First-principles data

r2SCAN + a Boltzmann size-effect model predicts that WPt2 in Immm ((110) top surface, current along [1-11], single crystal with fully diffuse surfaces) (remark: not checked against measurements; its bulk resistivity comes from a calculation that missed its lab check) has a thin-film resistivity at 295 K and 5 nm thickness of 53.4 μΩ-cm, a thin-film resistivity at 295 K and 10 nm thickness of 43.1 μΩ-cm and a thin-film resistivity at 295 K and 20 nm thickness of 37.6 μΩ-cm. RPBE on rescaled r2SCAN geometries gives the bound vacancy–carbon pair in rhenium in P6_3/mmc, No. 194 (C at a site neighboring 5 Re) (remark: not checked against measurements) an interstitial C–vacancy binding energy without zero-point correction (positive = attractive) of 0.54 eV and a zero-point-corrected vacancy binding energy E_bind of interstitial C (ZPE from r2SCAN, positive when binding is favorable) of 0.56 eV. DD-PBE0 on HSE06 geometries gives the (Be(Ga) + In(Ga)) complex in monoclinic gallium(III) oxide (charge +1, spin 1, on the Ga site with 4 O at a mean 1.84 Å and the Ga site with 6 O at a mean 2.00 Å, about C1 symmetry, nucleus: Ga with 6 O at 1.91 to 2.16 Å, 2.16 Å from the atom with the most spin) a ⁶⁹Ga quadrupole coupling constant of 22.1 MHz and a Voronoi spin population of the atom of -0.006 electrons. r2SCAN gives MgZnO2 (Pmc21) with 6.25% of the Mg sites occupied by Sb (1.3×10²¹ cm⁻³) (ordered (non-random) alloy, ordered array of neutral dopants, undoped-host r2SCAN cell, site point group Cs, SOC off) (remark: not checked against measurements; another form is close in energy, and other methods may prefer it; the Fermi level is uncertain) a height of the Fermi level above the conduction band bottom of 0.702 eV.